r2SCAN molecular dynamics predicts that the recoil ejection of H3O from the surface of amorphous HfO2 with 6.7 OH per nm², then modified (added HCl: 6.7 per nm²) (kick along the outward normal to the group H3O as a whole, which has no covalent bonds to the surface and whose O lies 0.41 Å below the highest atom, 1.19 nm² cell at 0 K, one trajectory after a recoil of 3.361 eV, the departing fragment being the kicked atoms with any ligands that hung on them, less any that have broken away) (remark: may be off, as the trajectory didn't conserve energy well; a learned potential made the glass) has a restoring (binding) force on the ejecting fragment at 102.64 fs of 4.29 eV/Å and a restoring (binding) force on the ejecting fragment at 126.38 fs of -0.74 eV/Å.

r2SCAN molecular dynamics predicts that the recoil ejection of AlF from the surface of clean Al(111) surface after addition of 21.8 F/nm² (single trajectory, E_recoil = 12.74 eV, whole-group kick of AlF (shared ligands counted) outward along the normal, 3 Al-Al + 5 Al-F + 1 F-Al anchoring bonds, Al depth 1.01 Å below the highest atom, 0.83 nm² cell at 0 K, departing fragment = kicked atoms + attached ligands − anything broken off) has a restoring (binding) force on the ejecting fragment at 85.7 fs of 2.05 eV/Å, a restoring (binding) force on the ejecting fragment at 111.96 fs of -0.22 eV/Å, a restoring (binding) force on the ejecting fragment at 137.9 fs of 1.46 eV/Å, a restoring (binding) force on the ejecting fragment at 163.4 fs of -5.08 eV/Å and a restoring (binding) force on the ejecting fragment at 187.22 fs of 4.33 eV/Å.

r2SCAN molecular dynamics gives the recoil ejection of MoN from the surface of clean Mo(110) surface after addition of 4.8 N/nm² (single trajectory, E_recoil = 10.92 eV, whole-group kick of MoN (shared ligands counted) outward along the normal, 10 Mo-Mo + 1 Mo-N + 2 N-Mo anchoring bonds, Mo depth 0.94 Å below the highest atom, 0.84 nm² cell at 0 K, departing fragment = kicked atoms + attached ligands − anything broken off) a restoring (binding) force on the ejecting fragment at 143.53 fs of 0.65 eV/Å and a restoring (binding) force on the ejecting fragment at 191.17 fs of -0.03 eV/Å.